Task: estimate the r2SCAN result for a (100) slab of AgBr2Cl2Y in No. 65.
Answer: E_surf 0.05 J/m^2

Task: estimate the r2SCAN result for Hf3KN4 in No. 166.
Answer: bulk elastic modulus 164 GPa